Simulation summary

Formula & Symmetry & System & Method & Remark & Result \\
\hline
polar orthorhombic HfO2 & No. 29 & N(O) center, O site with 3 Hf ligands, mean bond length 2.10 Å, net spin moment 0 μB when the charge is +1 and 1 μB when it is 0 & HSE & a lower electronic state was found; the carrier changes its orbital on the way; one vibration describes it poorly; from an extrapolated curve; such barriers missed their lab check, and real ones can be far lower & classical e⁻ capture barrier (CCD curve crossing, q_initial = +1) 0.00 eV \\
HfZrO4 & No. 7 & O(i) center, total magnetic moment 0 μB for q = 0 and 1 μB for q = -1 & DD-r2SCAN & a lower electronic state was found; one charge is never the lowest (negative U); from an extrapolated curve; such barriers missed their lab check, and real ones can be far lower & classical e⁻ capture barrier (CCD curve crossing, q_initial = 0) 0.05 eV; Marcus electron-capture barrier, q = 0 0.01 eV \\
diamond cubic Si & Fd-3m & Bi on Si's site next to interstitial Si, net spin 1 μB at charge +2 and 0 μB at charge +1, in a metastable form at charge +1 & HSE & one charge is never the lowest (negative U); it has rearranged away from the named sites; the pair isn't bound at some charges; from an extrapolated curve; such barriers missed their lab check, and real ones can be far lower & classical hole trapping barrier from configuration-coordinate potential energy curves, defect charge +1 before capture 0.02 eV \\
beta-Ga2O3 & No. 12 & Hf(Ga)-V(O) associate, on the 6-fold O-coordinated Ga site (mean Ga–O 2.00 Å) and the 4-fold Ga-coordinated O site (mean O–Ga 2.01 Å), magnetic moment 1 μB in the +2 charge state and 0 μB in the +1 state, metastable configuration for charges +2 and +1 & DD-r2SCAN & one charge is never the lowest (negative U); the pair isn't bound at some charges; from an extrapolated curve; such barriers missed their lab check, and real ones can be far lower & classical e⁻ capture barrier (CCD curve crossing, q_initial = +2) 0.34 eV \\
ZnO & - & Mo(Zn) center, total magnetic moment 0 μB for q = +4 and 1 μB for q = +3 & DD-r2SCAN & an unsure charge correction; from an extrapolated curve; such barriers missed their lab check, and real ones can be far lower & classical e⁻ capture barrier (CCD curve crossing, q_initial = +4) 0.45 eV \\
alpha-Al2O3 & - & Ge(Al)-V(O) associate, total magnetization (μB): 0 for q = +3, 1 for q = +2, metastable minimum for q = +3 & DD-r2SCAN & one charge is never the lowest (negative U); the pair isn't bound at some charges; such barriers missed their lab check, and real ones can be far lower & classical hole trapping barrier from configuration-coordinate potential energy curves, defect charge +2 before capture 0.39 eV; hole capture barrier from Marcus theory (initial charge state +2) 0.30 eV \\